In$_{2}$S$_{2}$Br [C2/m, no. 12] was studied in optB86b-vdW, where its density equals 4.62 g/cm^3 and its energy relative to the most stable decomposition products equals 55 meV atom⁻¹.
SnClF3 [I4mm] was studied in rev-vdW-DF2, where its density equals 3.50 g/cm^3 and its energy relative to the most stable decomposition products equals 8 meV atom⁻¹.
PtTe$_{2}$Br$_{6}$ [P$\bar{1}$, no. 2] was studied in rev-vdW-DF2, where its density equals 5.22 g/cm^3 and its energy relative to the most stable decomposition products equals 62 meV atom⁻¹.
Hg$_{2}$Ta$_{2}$SeS$_{3}$ [Pc, no. 7] was studied in r²SCAN+rVV10, where its density equals 8.80 g/cm^3, its energy relative to the most stable decomposition products equals 10 meV atom⁻¹, its cohesive energy equals 4.62 eV atom⁻¹ and its DOS at the Fermi level equals 0.49 per eV per atom.
Within r²SCAN+rVV10, CdBr$_{2}$F$_{8}$ [P4/mcc, no. 124] is found to have a density of 3.99 g/cm^3, an energy relative to the most stable decomposition products of 21 meV atom⁻¹ and a cohesive energy of 2.40 eV atom⁻¹.
As measured, AgO (P21/c) has a density of 7.4 g/cm³ (pycnometer). Within r2SCAN meta-GGA, AgO [I41/a] is found to have a density of 7.65 g/cm^3, an energy relative to the most stable decomposition products of -33 meV atom⁻¹ and a cohesive energy of 3.01 eV atom⁻¹.
TiPd$_{3}$Cd$_{2}$H [P4/mmm, no. 123] was studied in r2SCAN meta-GGA, where its density equals 9.75 g/cm^3, its energy relative to the most stable decomposition products equals 61 meV atom⁻¹, its cohesive energy equals 3.52 eV atom⁻¹ and its DOS at the Fermi level equals 0.38 per eV per atom.
Within r²SCAN+rVV10, Sn2OClF [Cmme] is found to have a density of 5.38 g/cm^3 and a cohesive energy of 4.06 eV atom⁻¹.
BaAu$_{2}$Sc$_{2}$O$_{5}$ [P4/mmm, no. 123] was studied in r2SCAN meta-GGA, where its density equals 7.88 g/cm^3, its energy relative to the most stable decomposition products equals 106 meV atom⁻¹, its cohesive energy equals 5.62 eV atom⁻¹ and its DOS at the Fermi level equals 0.03 per eV per atom.
Within r2SCAN meta-GGA, RbBa$_{2}$Ge$_{2}$Cl [Cmmm, no. 65] is found to have a density of 4.24 g/cm^3, a cohesive energy of 3.50 eV atom⁻¹ and a DOS at the Fermi level of 0.098 per eV per atom.
Within r2SCAN meta-GGA, K2SnF6 [P42/mnm] is found to have a density of 3.02 g/cm^3, an energy relative to the most stable decomposition products of 17 meV atom⁻¹ and a cohesive energy of 4.11 eV atom⁻¹.
2H-LiNbSe2 [P63/mmc] was studied in r2SCAN meta-GGA, where its density equals 5.87 g/cm^3 and its cohesive energy equals 4.51 eV atom⁻¹.
Within r2SCAN meta-GGA, Rh$_{3}$ZnAl$_{2}$ [P$\bar{3}$m1, no. 164] is found to have a density of 8.98 g/cm^3, an energy relative to the most stable decomposition products of -2 meV atom⁻¹, a cohesive energy of 5.14 eV atom⁻¹ and a DOS at the Fermi level of 0.20 per eV per atom.
Si$_{2}$OCl$_{2}$ [C2/m, no. 12] was studied in r²SCAN+D4, where its density equals 1.90 g/cm^3 and its energy relative to the most stable decomposition products equals 188 meV atom⁻¹.
LiGaAl [I4$_{1}$/amd, no. 141] was studied in r2SCAN meta-GGA, where its density equals 3.67 g/cm^3, its cohesive energy equals 2.86 eV atom⁻¹ and its DOS at the Fermi level equals 0.235 per eV per atom.
ScTi$_{2}$AlC [P4/mmm, no. 123] was studied in r²SCAN+rVV10, where its density equals 3.85 g/cm^3, its energy relative to the most stable decomposition products equals 39 meV atom⁻¹, its cohesive energy equals 5.74 eV atom⁻¹ and its DOS at the Fermi level equals 0.54 per eV per atom.